* MnN (I4/mmm), -1% biaxial strain in the (100) plane: PET-OMat-S (machine-learned potential) cell volume per atom 8.3 Å3/atom